First-principles data

| Compound | Space group | System | Method | Remark | Result |
|---|---|---|---|---|---|
| tetragonal CdSn3O4 | I4mm | P = 8 GPa | HSE06+D3 | - | relative volume variation -12.12 % |
| tetragonal IrPtCuAl6 | P4mm | - | rSCAN | doubtful: it includes the strain energy of another functional's geometry | ΔH_f -0.47 eV/atom |